First-principles data

DFT-r2SCAN gives Mg5Zr3 (space group I4/mmm) a density of states within about 0.2 eV of the Fermi level of 1.025 states/eV per atom.
MACE-MPA-0 (machine-learned potential) predicts that YZr2N3 (space group I4/mmm) has a formation energy of -1.72 eV/atom.